1. Au4Al2Sn [#166]: r2SCAN meta-GGA incompressibility 103 GPa
2. Co2(SeO3)F2 [#62]: r2SCAN+U incompressibility 81 GPa